Sb$_4$O$_5$Br$_2$ (space group P2$_1$/c), 121Sb Mössbauer effect by r²SCAN → mean isomer shift against InSb -5.20 mm/s
BaPdSb$_3$ (space group Cmcm), 121Sb Mössbauer effect by r²SCAN+rVV10 → mean isomer shift against InSb -1.41 mm/s
Hf$_{10}$FeSb$_5$ (space group I422), 121Sb Mössbauer effect by r²SCAN → mean isomer shift against InSb 2.53 mm/s
ScCrCo$_2$Sb$_2$ (space group Pmn2$_1$), 121Sb Mössbauer effect by r²SCAN → mean isomer shift against InSb 2.37 mm/s
Sr$_2$Pd$_3$BiSb$_4$ (space group P$\bar{4}$m2), 121Sb Mössbauer effect by r²SCAN+rVV10 → mean isomer shift against InSb -0.14 mm/s
La$_2$Pd$_4$InSb$_3$ (space group P$\bar{4}$m2), 121Sb Mössbauer effect by r²SCAN → mean isomer shift against InSb 1.54 mm/s
Ca2CuAuSb2 (space group Pm), 121Sb Mössbauer spectrum by r²SCAN → mean isomer shift against InSb 1.04 mm/s
Sb$_3$O$_4$Cl (space group P2/c), 121Sb Mössbauer effect by r²SCAN → mean isomer shift against InSb -5.10 mm/s
Ba$_2$PtSb$_3$ (space group Fmmm), 121Sb Mössbauer effect by r²SCAN+rVV10 → mean isomer shift against InSb -0.27 mm/s
La$_6$Bi$_2$Sb$_3$Se (space group C2/m), 121Sb Mössbauer effect by r²SCAN+rVV10 → mean isomer shift against InSb 1.11 mm/s
Rb$_2$InSb$_2$ (space group C2/m), 121Sb Mössbauer effect by r²SCAN+rVV10 → mean isomer shift against InSb -0.24 mm/s
AlSb$_2$Te$_2$BrCl$_4$ (space group C2/c), 121Sb Mössbauer effect by r²SCAN+rVV10 → mean isomer shift against InSb -6.16 mm/s
Ti$_{10}$PtSb$_5$ (space group I422), 121Sb Mössbauer effect by r²SCAN → mean isomer shift against InSb 2.37 mm/s
CeVSb$_3$ (space group Pbcm), 121Sb Mössbauer effect by r²SCAN+rVV10 → mean isomer shift against InSb -0.12 mm/s
LaCrSb3 (space group Pbcm), 121Sb Mössbauer spectrum by r²SCAN+rVV10 → mean isomer shift against InSb -0.26 mm/s
MgTa$_2$Rh$_3$Sb$_3$ (space group Cc), 121Sb Mössbauer effect by r²SCAN → mean isomer shift against InSb 2.64 mm/s
Sr$_{11}$Cd$_6$Sb$_{12}$ (space group C2/m), 121Sb Mössbauer effect by r²SCAN+rVV10 → mean isomer shift against InSb 0.90 mm/s
Ba$_2$Sr$_4$Sb$_3$O$_2$ (space group I4/mmm), 121Sb Mössbauer effect by r²SCAN+rVV10 → mean isomer shift against InSb 1.10 mm/s
Cr$_3$NiSb$_4$ (space group P$\bar{3}$m1), 121Sb Mössbauer effect by r²SCAN → mean isomer shift against InSb 0.68 mm/s
SrPtCuSb$_2$ (space group P4/nmm), 121Sb Mössbauer effect by r²SCAN → mean isomer shift against InSb 0.52 mm/s
SnSb$_3$Te$_6$ (space group Cm), 121Sb Mössbauer effect by r²SCAN+rVV10 → mean isomer shift against InSb -5.83 mm/s
Cs4Sb2O5 (space group Cm), 121Sb Mössbauer spectrum by r²SCAN+rVV10 → mean isomer shift against InSb 0.63 mm/s
Y$_4$BiSb$_2$As (space group P2/m), 121Sb Mössbauer effect by r²SCAN+rVV10 → mean isomer shift against InSb 1.47 mm/s
ordered Ba$_{1.5}$Sr$_{0.5}$YSbO$_6$ (space group R3), 121Sb Mössbauer effect by r²SCAN → mean isomer shift against InSb 8.41 mm/s
SrAgSb$_2$ (space group P4/nmm), 121Sb Mössbauer effect by r²SCAN+rVV10 → mean isomer shift against InSb -0.68 mm/s
Sr$_2$Pd$_4$InSb$_3$ (space group P$\bar{4}$m2), 121Sb Mössbauer effect by r²SCAN → mean isomer shift against InSb 1.11 mm/s
La$_3$Cu$_4$Sb$_4$O$_2$ (space group I4/mmm), 121Sb Mössbauer effect by r²SCAN → mean isomer shift against InSb 0.84 mm/s
BaSrSb2As2 (space group Pm), 121Sb Mössbauer spectrum by r²SCAN+rVV10 → mean isomer shift against InSb -1.24 mm/s
Sr2Ir3AgSb4 (space group P-4m2), 121Sb Mössbauer spectrum by r²SCAN → mean isomer shift against InSb 1.73 mm/s
SrIrSb$_2$ (space group Cmcm), 121Sb Mössbauer effect by r²SCAN+rVV10 → mean isomer shift against InSb 0.67 mm/s
Ba$_5$Sb$_4$ (space group Cmce), 121Sb Mössbauer effect by r²SCAN+rVV10 → mean isomer shift against InSb 0.87 mm/s
BaPt2Sb2 (space group P4/nmm), 121Sb Mössbauer spectrum by r²SCAN → mean isomer shift against InSb 0.35 mm/s